Calculated properties

reaction Ti(cyclo[CCHCHCHCH])(CH3)2(Cp)* → Ti(CH3)2(Cp)* + cyclo[CCHCHCHCH]* on Si-terminated C49-TiSi2(021) (axes a < c < b) by rev-vdW-DF2 (remark: this method puts whole depositions too far uphill) -> reaction energy at infinite separation of the adsorbed species -0.13 eV
single O atom inserted into amorphous Zr<sub>41</sub>Si<sub>11</sub>N<sub>48</sub>, in one cell, at the most stable site, with nearby atoms Si 1.71, Zr 2.16, Zr 2.17 Å away by r²SCAN (remark: a most stable site has a host atom moved to another place, and a lower one may have been missed; a learned potential made the glass) -> atoms-in-molecules (AIM) net charge on the O atom -1.55 e, approximate partial molar volume of oxygen (per atom) 17.8 Å^3, largest single-atom displacement in the host matrix (species: Si) 4.18 Å
Si<sub>3</sub>N<sub>4</sub>/Al<sub>0.25</sub>Ga<sub>0.75</sub>N structure with polar interfaces, Si atom (bonded to 2 N at 1.81 to 1.85 Å and 2 Si at 2.25 to 2.32 Å; 1.1 Å from the defect's centre; 3.7 Å into the amorphous Si3N4 from the interface at the N face (000-1) of Al0.25Ga0.75N) at an N vacancy (charge -1; 3.7 Å into the amorphous Si3N4 from the interface at the N face (000-1) of Al0.25Ga0.75N) in a stack by r²SCAN ΔSCF on HSE06 geometries (remark: atoms' shifts narrowly missed their lab check; one small model of the interface; the frozen core made Si's shifts 12% too large in test molecules) -> ΔE<sub>B</sub>(Si 2p) referenced to the average line position inside the a-Si<sub>3</sub>N<sub>4</sub> layer without the defect -1.36 eV
the aqueous cleavage of the Si-Si bond of SiF3-SiH3 (a cluster model of silicon) by water (helped by NH3), 3 further explicit waters, etchant at 1 mol/L, associative path by PBE0-D3(BJ)/SMD//B3LYP-D4 (remark: this method missed its lab check) -> effective activation Gibbs energy at 25 °C (maximum rise above the lowest preceding minimum, reactants included) 72.9 kJ mol⁻¹, decadic logarithm of the Eyring–Polanyi rate per bond in s⁻¹ at 25 °C with etchant at 1 mol dm⁻³ 0.0
clean (100) surface of MgO, F atom (bonded to Mo; one of 2 alike) of intact adsorbed MoF6, coverage 0.71 per nm² by HSE06 ΔSCF on r²SCAN+rVV10 geometries (remark: its lab check passed, but had no case like this; a bond of the surface opens; less sure, as electrons probably drifted into a level that the hole pulls down) -> F 1s core ionization energy (relative to the vacuum level of the surface with no adsorbate, calibrated using one experimental peak) 689.42 eV
alpha-Al<sub>2</sub>O<sub>3</sub>, Os<sub>Al</sub>, charge +2, spin 3/2, about C3 symmetry, nucleus: Al with 6 O at 1.82 to 2.03 Å, 3.6 Å from the atom with the most spin, mean of 3 alike by HSE (remark: the isotropic part lacks core polarization) -> ²⁷Al Fermi contact coupling A<sub>iso</sub> 2.16 MHz, ²⁷Al anisotropic hyperfine constant b (A∥ = a + 2b) 0.69 MHz
interstitial O near the interface of Hf0.5Zr0.5O2/SiO2 on Si(001), 0.2 Å into the amorphous SiO2 from interface 3, the second interface of SiO2 with Hf0.5Zr0.5O2, bonded to 1 Hf + 2 Si at charge -2, Fermi level at the VBM of Si, against O2 molecules by HSE (remark: one site in one model; not checked against measurements) -> formation energy of the -2 charge state -1.60 eV
Si_2O≡Si dangling bond near the Si(001)/HfO<sub>2</sub> interface, 0.4 Å into the Si from interface 1, the upper (001) face of Si against HfO2, total charge 0, reaction: Si• + H2 → Si-H + H by r²SCAN+rVV10 (remark: one path at one site in one model; the same calculation in HSE06 missed its lab check) -> E(separated products) − E(separated reactants) 1.01 eV
4-layer GaSe slab stacked AbbA BccB AbbA BaaB from bottom to top, sites lettered from the bottom, anions in capitals by HSE06 on r²SCAN+rVV10 geometries (remark: not checked against measurements) -> layer 1 character of the conduction-band minimum (bottom layer = 1) 19 %, layer 2 character of the conduction-band minimum (bottom layer = 1) 31 %, layer 3 character of the conduction-band minimum (bottom layer = 1) 31 %, layer 4 character of the conduction-band minimum (bottom layer = 1) 19 %
CH3C(C)OH adsorbed on Ir(100) by rev-vdW-DF2 (remark: this method missed its lab check) -> ΔE<sub>f</sub> (vs. CH<sub>4</sub>(g), H<sub>2</sub>O(g), H<sub>2</sub>(g)) 1.94 eV
zinc-blende GeSi (space group F-43m), Sr on Si's site by DD-RSH-CAM (remark: not converged with the cell's size; a charge may not be stable; unreliable, as a larger cell changes the relaxation energy greatly) -> Franck-Condon shift d<sub>FC</sub> for capture of a hole by a center of charge -1 0.21 eV
gas-phase dissociative ionization e⁻ + BH(NMe2) → BH + NMe2⁺ (rearranged) + 2 e⁻ by r²SCAN-D4//ωB97X-D3(BJ) (remark: not checked against measurements) -> thermochemical threshold at 0 K 10.94 eV
diamond cubic Si (space group Fd-3m), C<sub>Si</sub>-Bi<sub>Si</sub>, net spin 0 μB at charge +1 and 1 μB at charge 0 by DD-r²SCAN (remark: from an extrapolated curve; such barriers missed their lab check, and real ones can be far lower) -> classical electron capture barrier at charge +1 from the configuration coordinate diagram 0.21 eV, classical barrier for hole capture at charge state 0 (configuration-coordinate diagram) 0.07 eV
N on O's site near the interface of amorphous Al2O3 on amorphous InGaZn4O7, 0.3 Å into the amorphous Al2O3 from interface 1, at a site bonded to 1 Al + 1 Ga + 2 Zn by r²SCAN (remark: one site in one model; shallow levels aren't counted; includes a wider rearrangement of the stack; a charge that is stable in HSE06 wasn't tried in r2SCAN) -> equilibrium charge state for E<sub>F</sub> = E<sub>VBM</sub> of a-InGaZn<sub>4</sub>O<sub>7</sub> 1 e, equilibrium charge state at E<sub>F</sub> = E<sub>C</sub> in a-InGaZn<sub>4</sub>O<sub>7</sub> -1 e
bare (0001) β-Si<sub>3</sub>N<sub>4</sub>, surface N atom (bonded to 2 Si, and to C of the adsorbate; 0.3 Å below the adsorbate-free surface's top heavy atom) beside intact adsorbed hexafluorobutadiene, coverage 0.67 per nm² by HSE06 ΔSCF on r²SCAN+rVV10 geometries (remark: its lab check passed, but had no case like this; the surface is metastable, as it has a lower form; at best metastable, as a reacted form is lower) -> N 1s core ionization energy (relative to the vacuum level of the surface with no adsorbate, calibrated using one experimental peak) 404.51 eV, N 1s binding energy shift relative to the substrate peak 1.85 eV
La-substituted Pbca HfO<sub>2</sub> (antipolar orthorhombic), La/(all cations) = 12.5%, compensating O vacancy site fraction = 3.12%, clamped to the polar phase's (001) plane at -2% biaxial strain, in its own lowest orientation, one quasi-random Hf28La4O62 cell by HSE06 on r²SCAN+rVV10 geometries (remark: not checked against measurements; the polar phase is strongly distorted) -> E<sub>HOMO</sub> − E<sub>HOMO</sub>(polar Pca2_1 film), anion-aligned -0.19 eV, ΔE<sub>C</sub> relative to the polar Pca21 film (aligned at the anions) -0.27 eV